crystal	system	theory	remark	result
gaseous GeH2(C2H4)⁻	doublet, rearranged, anion of: (ethylene)dihydridogermanium	ωB97X-D3(BJ)	-	distance between the closest pair of germanium and hydrogen atoms 1.606 angstrom; distance between the closest pair of germanium and carbon atoms 2.102 angstrom
gaseous GeH3(OEt)	-	PBE0-D3(BJ)	-	shortest Ge-H distance, centre to ligand 1.522 angstrom; maximum centre–ligand Ge–H bond distance 1.533 angstrom; Ge-L bond length (L bound through O) 1.775 angstrom; q_IAO of the central Ge 0.75 e; QTAIM atomic charge q(Ge) at the central atom 1.68 e
gaseous GeH2(NH2)⁻	singlet, anion of: amidodihydridogermanium	ωB97X-D3(BJ)	-	min. Ge-H distance (centre to ligand) 1.611 angstrom; maximum centre-to-ligand Ge–H distance 1.630 angstrom; Ge-N internuclear distance 1.961 angstrom; H–Ge–H interatomic angle 92 deg; minimum H-Ge-N angle 96 deg; largest H–Ge–N bond angle 99 deg
gaseous GeH3(SH)⁻	doublet, anion of: (sulfanyl)germane	ωB97X-D3(BJ)	the ion is at best metastable	min. Ge-H distance (centre to ligand) 1.569 angstrom; maximum centre-to-ligand Ge–H distance 1.628 angstrom; Ge-S internuclear distance 2.646 angstrom; smallest H–Ge–H bond angle 99 deg; largest hydrogen–germanium–hydrogen bond angle 102 deg; minimum H-Ge-S angle 92 deg
gaseous GeH2(OH2)⁻	doublet, in loosely held pieces, anion of: aquadihydridogermanium	ωB97X-D3(BJ)	-	distance between the closest pair of germanium and hydrogen atoms 1.624 angstrom; Ge-O internuclear distance 3.733 angstrom
gaseous GeH3(NEtMe)	name: (ethylmethylamino)germane	ωB97X-D3(BJ)	-	min. Ge-H distance (centre to ligand) 1.537 angstrom; maximum centre-to-ligand Ge–H distance 1.550 angstrom; Ge-N internuclear distance 1.838 angstrom; smallest H–Ge–H bond angle 109 deg; largest hydrogen–germanium–hydrogen bond angle 112 deg; minimum H-Ge-N angle 108 deg
gaseous GeH3(OH)	-	PBE0-D3(BJ)	-	shortest Ge-H distance, centre to ligand 1.521 angstrom; maximum centre–ligand Ge–H bond distance 1.532 angstrom; Ge-L bond length (L bound through O) 1.780 angstrom; q_IAO of the central Ge 0.76 e; QTAIM atomic charge q(Ge) at the central atom 1.68 e